[CHGNet 0.3.0 (machine-learned potential)] L10 NiFe (P4/mmm, #123), under uniaxial strain of +2.25% in the [110] direction, other dimensions fixed (remark: without LO-TO splitting): highest zone-center phonon frequency = 177 cm-1
[PBEsol] Fe9Co2Pd (P4/mmm, #123) (remark: without LO-TO splitting): highest zone-center phonon frequency = 308 cm-1
[PBEsol] NiO2F (C2221) (remark: without LO-TO splitting): highest zone-center phonon frequency = 1075 cm-1
[PET-MAD-S 1.6 (machine-learned potential)] HfNb3Si2C6 (P3m1, #156) (remark: without LO-TO splitting): highest zone-center phonon frequency = 815 cm-1
[r2SCAN] Fe7Si2O12 (C2/c) (remark: without LO-TO splitting): highest zone-center phonon frequency = 848 cm-1
[PET-OMAD-S (machine-learned potential)] La4AgAuPb4 (Cm, #8) (remark: without LO-TO splitting): highest zone-center phonon frequency = 132 cm-1
[rev-vdW-DF2] Zr2GeSbTe2 (P-4m2) (remark: without LO-TO splitting): highest zone-center phonon frequency = 219 cm-1
[rVV10] C12Cl8N4O2 (C2/m, #12) (remark: without LO-TO splitting): highest zone-center phonon frequency = 1635 cm-1
[PET-OMat-S (machine-learned potential)] Pb7Si4C3 (R3m, #160) (remark: without LO-TO splitting): highest zone-center phonon frequency = 759 cm-1
[PET-OMat-S (machine-learned potential)] Ag4InGa5 (Cm, #8) (remark: without LO-TO splitting): highest zone-center phonon frequency = 169 cm-1
[EAM (force field)] TiPt2Al (P4/mmm), -3% biaxial strain in the (001) plane (remark: doubtful: it relaxed to a cell whose proportions differ from the given one's by over 8%; without LO-TO splitting): highest zone-center phonon frequency = 268 cm-1
[PBEsol] Ba2Mg6In (P-3m1) (remark: without LO-TO splitting): highest zone-center phonon frequency = 239 cm-1
[EAM (force field)] Fe5Pt2 (C2/m, #12) (remark: without LO-TO splitting): highest zone-center phonon frequency = 324 cm-1
[PBEsol] NiAgSn6 (R-3, #148) (remark: without LO-TO splitting): highest zone-center phonon frequency = 235 cm-1
[PET-OMat-S (machine-learned potential)] Sn4GeTe5 (R-3m, #166) (remark: without LO-TO splitting): highest zone-center phonon frequency = 143 cm-1
[PET-MAD-S 1.6 (machine-learned potential)] MgNb2B6 (P6/mmm, #191) (remark: without LO-TO splitting): highest zone-center phonon frequency = 781 cm-1
[PET-MAD-S 1.6 (machine-learned potential)] Hf3TiC3N (Amm2, #38) (remark: without LO-TO splitting): highest zone-center phonon frequency = 712 cm-1
[PBEsol] HfFeHg4 (F-43m, #216) (remark: without LO-TO splitting): highest zone-center phonon frequency = 226 cm-1
[PET-OMAD-S (machine-learned potential)] Na8AgAuBr6 (Immm, #71) (remark: without LO-TO splitting): highest zone-center phonon frequency = 198 cm-1
[PET-OMat-S (machine-learned potential)] Y2TiNiSi2 (P-4m2, #115) (remark: without LO-TO splitting): highest zone-center phonon frequency = 369 cm-1
[PET-MAD-S 1.6 (machine-learned potential)] Nb3Ru4Al (R-3m, #166) (remark: without LO-TO splitting): highest zone-center phonon frequency = 278 cm-1
[HSE06] CrCu7 (Fm-3m, #225) (remark: without LO-TO splitting): highest zone-center phonon frequency = 269 cm-1
[PET-OMat-S+D3(BJ) (machine-learned potential)] La2SnCl2 (R-3m, #166) (remark: without LO-TO splitting): highest zone-center phonon frequency = 191 cm-1
[PBEsol] Pb2NiF6 (P-3m1, #164) (remark: without LO-TO splitting): highest zone-center phonon frequency = 453 cm-1
[MACE-MPA-0 (machine-learned potential)] Al8As7Sb (I-42m) (remark: without LO-TO splitting): highest zone-center phonon frequency = 348 cm-1
[SevenNet-0 (machine-learned potential)] La2Cu4GeSb3 (P-4m2) (remark: without LO-TO splitting): highest zone-center phonon frequency = 197 cm-1
[PBEsol] CoNi4 (I4/m, #87) (remark: without LO-TO splitting): highest zone-center phonon frequency = 275 cm-1
[CHGNet 0.3.0 (machine-learned potential)] NaNCO (R3m) (remark: without LO-TO splitting): highest zone-center phonon frequency = 2184 cm-1
[PET-OMat-S (machine-learned potential)] Co2Rh3Pt2 (C2/m, #12) (remark: without LO-TO splitting): highest zone-center phonon frequency = 216 cm-1
[HSE06] Ti5IrGa2 (I4/mmm, #139) (remark: without LO-TO splitting): highest zone-center phonon frequency = 296 cm-1
[PBEsol] B3P2As (Pmm2, #25) (remark: without LO-TO splitting): highest zone-center phonon frequency = 793 cm-1
[PET-OMat-S (machine-learned potential)] CoPt2PdGe4 (Pm, #6) (remark: without LO-TO splitting): highest zone-center phonon frequency = 260 cm-1